DFT results

With BEEF-vdW, we obtain for Co8 Mo1 Ta1 W2 (P3m1) (remark: doubtful: the average over energy may be far from the value at the Fermi level itself, and can even change the other way) a density of states within about 0.4 eV of the Fermi energy of 1.584 states/eV per atom. Calculations on Fe5 Ni6 Pd1 (Cmmm) (-1.5% uniaxial strain along [100]) with DFT (PBEsol) yield a density of states within about 0.4 eV of the Fermi energy of 0.885 states/eV per atom, a near-E$_F$ spin polarization of -42.76 %, a maximum spin magnetic moment on a single atom of 2.725 Bohr magnetons, an energy relative to the unstrained structure of 1.216 meV/atom and a tension-positive uniaxial stress of -2.047 GPa. With DFT (r2SCAN), we obtain for Mo1 Re1 S2 Te2 (Imm2) (+0.8% biaxial strain in the (001) plane) a density of states within about 0.4 eV of the Fermi energy of 0.419 states/eV per atom, an energy relative to the unstrained structure of 0.793 meV/atom and a ⟨σ$_∥$⟩ (tension positive) of 0.694 GPa. Calculations on Hf6Co4Si3Ge3 (Amm2) with DFT (PBEsol) yield a density of states within about 0.4 eV of the Fermi energy of 0.734 states/eV per atom. Calculations on C1 Hf2 Mn2 Si2 (I4/mmm) (spins alternating (001) planes) with AM05 yield a density of states within about 0.4 eV of the Fermi energy of 0.720 states/eV per atom and a maximum spin magnetic moment on a single atom of 0.682 Bohr magnetons. Calculations on Al2 Co1 Cu2 Nb1 (Pmma) (+2% uniaxial strain along [010], other dimensions held) with DFT (PBEsol) yield a density of states within about 0.4 eV of the Fermi energy of 0.594 states/eV per atom, an energy relative to the unstrained structure of 2.988 meV/atom and a tension-positive uniaxial stress of 3.887 GPa. Calculations on C1 Cr1 N2 V2 (Fmmm) with BEEF-vdW yield a density of states within about 0.4 eV of the Fermi energy of 0.716 states/eV per atom and a maximum spin magnetic moment on a single atom of 1.501 Bohr magnetons. Calculations on Ca5 Li3 Pt3 Sr1 (Cm) with DFT (r2SCAN) (remark: doubtful: the average over energy may be far from the value at the Fermi level itself, and can even change the other way) yield a density of states within about 0.4 eV of the Fermi energy of 0.516 states/eV per atom. With optB88-vdW, we obtain for Cd3SnPb2As3Sb3 (Cm) a density of states within about 0.4 eV of the Fermi energy of 0.170 states/eV per atom. Calculations on arsenic monoselenide (Cmc2$_1$) (at 4.5 GPa) with HSE06+D3(BJ) yield a density of states within about 0.4 eV of the Fermi energy of 0.284 states/eV per atom. Calculations on Fe3In4 (C2/m) (at 16 GPa) with DFT (PBEsol) yield a density of states within about 0.4 eV of the Fermi energy of 0.805 states/eV per atom and a maximum spin magnetic moment on a single atom of 1.745 Bohr magnetons. With DFT (r2SCAN), we obtain for Fe1 V11 (Immm) a density of states within about 0.4 eV of the Fermi energy of 1.314 states/eV per atom. With TM, we obtain for Fe1 Mn1 Nb1 Sc1 (P-43m) a density of states within about 0.4 eV of the Fermi energy of 0.983 states/eV per atom, a near-E$_F$ spin polarization of -6.22 % and a maximum spin magnetic moment on a single atom of 0.079 Bohr magnetons. Calculations on Ce1 Ir3 (R-3m) (+1.6% uniaxial strain along [11-20]) with BEEF-vdW yield a density of states within about 0.4 eV of the Fermi energy of 1.940 states/eV per atom, an energy relative to the unstrained structure of 2.323 meV/atom and a tension-positive uniaxial stress of 2.309 GPa. Calculations on As1 Sb2 Te1 (C2/m) (+1.5% shear strain between [010] and [100]) with HISS yield a density of states within about 0.4 eV of the Fermi energy of 0.482 states/eV per atom, an energy relative to the unstrained structure of 0.604 meV/atom and a shearing stress of 0.390 GPa. With HISS, we obtain for Co3 Ga6 Ni2 Rh1 (I4/mmm) (on the lattice of RhCo3Ni2Al6) a density of states within about 0.4 eV of the Fermi energy of 0.197 states/eV per atom and a near-E$_F$ spin polarization of 1.01 %. Calculations on Co6 Ni1 Si2 Sn2 (P3m1) (on the lattice of Co6NiGe2Si2) with mBEEF yield a density of states within about 0.4 eV of the Fermi energy of 0.571 states/eV per atom, a near-E$_F$ spin polarization of -16.12 % and a maximum spin magnetic moment on a single atom of 1.501 Bohr magnetons. With DFT (PBEsol), we obtain for Al3 Cu1 Li1 Ni1 Zr3 (P-62c) (at 12 GPa) a density of states within about 0.4 eV of the Fermi energy of 0.623 states/eV per atom. Calculations on Ti4Mn2Rh4Au2Al3Ga (Fmm2) (+3% uniaxial strain along [010], other dimensions held) with hybrid DFT (HSE06) yield a density of states within about 0.4 eV of the Fermi energy of 0.265 states/eV per atom. Calculations on B4 Ga3 N4 P3 (R3m) with SCAN+rVV10 yield a density of states within about 0.4 eV of the Fermi energy of 0.086 states/eV per atom. With r²SCAN-L, we obtain for Ag1 Au1 Pd2 Pt7 (Cm) (+1% biaxial strain in the (010) plane) a density of states within about 0.4 eV of the Fermi energy of 1.277 states/eV per atom. Calculations on C3 Hf1 N3 Zr5 (Cm) with DFT-LDA yield a density of states within about 0.4 eV of the Fermi energy of 0.304 states/eV per atom. With vdW-DF2, we obtain for YZrTiNi9 (R3m) a density of states within about 0.4 eV of the Fermi energy of 1.086 states/eV per atom. Calculations on Sc2Hf2Pd9Pt3 (Fmm2) with r²SCAN-L yield a density of states within about 0.4 eV of the Fermi energy of 0.463 states/eV per atom.